{"compound": "epsilon-cobalt monosilicide", "measured": "formation enthalpy -24 kcal/mol (FeSi type)", "method": "MACE-MPA-0 (machine-learned potential)", "formation enthalpy [eV atom⁻¹]": -0.61}
{"compound": "Al2Ga2PAs3", "space_group": "Pm", "method": "DFT-LDA", "formation enthalpy [eV atom⁻¹]": -0.41}
{"compound": "orthorhombic Ge2ScSb3Se8", "space_group": "C222, #21", "method": "GGA-PBE", "remark": "doubtful: it includes the strain energy of another functional's geometry", "formation enthalpy [eV atom⁻¹]": -0.36}
{"compound": "tetragonal ordered CsSn0.5Ge0.5Br3", "space_group": "P4/m, #83", "method": "MACE-MPA-0 (machine-learned potential)", "formation enthalpy [eV atom⁻¹]": -1.33}
{"compound": "monoclinic MgZn4CdSe6", "space_group": "C2, #5", "method": "PBE+D3", "remark": "doubtful: it includes the strain energy of another functional's geometry", "formation enthalpy [eV atom⁻¹]": -0.77}
{"compound": "trigonal PbGeSi2O8", "space_group": "P3, #143", "method": "WC", "remark": "doubtful: it includes the strain energy of another functional's geometry", "formation enthalpy [eV atom⁻¹]": -1.86}
{"compound": "orthorhombic IrCu2Al3", "space_group": "Fmm2, #42", "method": "MACE-MPA-0 (machine-learned potential)", "formation enthalpy [eV atom⁻¹]": -0.26}
{"compound": "trigonal LaYSc2O6", "space_group": "P-3m1, #164", "method": "LAK", "remark": "doubtful: it includes the strain energy of another functional's geometry", "formation enthalpy [eV atom⁻¹]": -3.84}
{"compound": "Ge2SSe", "space_group": "P21/c", "method": "optB88-vdW", "formation enthalpy [eV atom⁻¹]": -0.37}
{"compound": "hexagonal Zr3Si3N8", "space_group": "P-6, #174", "method": "MACE-MPA-0 (machine-learned potential)", "formation enthalpy [eV atom⁻¹]": -1.10}
{"compound": "orthorhombic YVAl6", "space_group": "Cmmm, #65", "system": "Amm2 atomic arrangement with 80% mixed pairs", "method": "PET-OMAD-S (machine-learned potential)", "formation enthalpy [eV atom⁻¹]": -0.24}
{"compound": "B2NAs", "space_group": "Cmm2", "method": "rSCAN", "remark": "doubtful: it includes the strain energy of another functional's geometry", "formation enthalpy [eV atom⁻¹]": 0.00}
{"compound": "HfGeSi2O8", "space_group": "P3m1", "method": "GGA-PBE", "formation enthalpy [eV atom⁻¹]": -2.60}
{"compound": "HfCu2Al", "space_group": "P4mm", "method": "GGA-PBE", "formation enthalpy [eV atom⁻¹]": -0.20}
{"compound": "ordered W0.5Mo0.5O3", "system": "two-dimensional structure", "method": "GGA-PBEsol", "remark": "doubtful: it includes the strain energy of another functional's geometry", "formation enthalpy [eV atom⁻¹]": -2.01}
{"compound": "orthorhombic Ag4CuNiGe2", "space_group": "Pmm2, #25", "method": "GGA-PBE", "formation enthalpy [eV atom⁻¹]": 0.12}
{"compound": "tetragonal Ta3W2Ru5", "space_group": "P4/mmm, #123", "method": "GGA-PBEsol", "formation enthalpy [eV atom⁻¹]": -0.08}
{"compound": "Sr2OCl2", "space_group": "Cmmm", "method": "SevenNet-0+D3(BJ) (machine-learned potential)", "formation enthalpy [eV atom⁻¹]": -2.65}
{"compound": "rock-salt LaTe", "space_group": "Fm-3m", "measured": "formation enthalpy -279.2 kJ/mol (298 K, Knudsen effusion mass spectrometry)", "method": "WC", "formation enthalpy [eV atom⁻¹]": -1.60}
{"compound": "YInN2", "space_group": "P4/mmm", "method": "GGA-PBEsol", "formation enthalpy [eV atom⁻¹]": -0.80}
{"compound": "monoclinic CdCoTe2", "space_group": "Cm, #8", "method": "PET-OMat-S (machine-learned potential)", "remark": "doubtful", "formation enthalpy [eV atom⁻¹]": -0.06}
{"compound": "hexagonal WAsF", "space_group": "P-6m2, #187", "method": "PET-MAD-S 1.6 (machine-learned potential)", "remark": "doubtful: it includes the strain energy of another functional's geometry", "formation enthalpy [eV atom⁻¹]": -0.46}
{"compound": "cubic Cd2AuAg", "space_group": "Fm-3m, #225", "method": "GGA-PBEsol", "formation enthalpy [eV atom⁻¹]": -0.14}
{"compound": "trigonal ordered WReSe0.5Te3.5", "space_group": "P3m1, #156", "method": "DFT-LDA", "remark": "doubtful: it includes the strain energy of another functional's geometry", "formation enthalpy [eV atom⁻¹]": 0.11}